Simulation summary

compound  space group  case  theory  result
PaIr3  Pm-3m  +2.4% biaxial strain in the (001) plane  DFT-PBEsol  mean density of states in a window of roughly ±0.2 eV centred on E_F 0.497 states/eV per atom; mean Fermi velocity ⟨v_F⟩ 6.011 10⁵ m/s; strain energy per atom 25.70 meV per atom; average in-plane stress (tensile positive) 9.995 GPa
ordered Hf₀.₆Zr₀.₄N  No. 166  ε_biax = -0.5% in the (0001) plane  vdW-DF-C09  mean density of states in a window of roughly ±0.2 eV centred on E_F 0.320 states/eV per atom; strain energy per atom 0.819 meV per atom; average in-plane stress (tensile positive) -2.370 GPa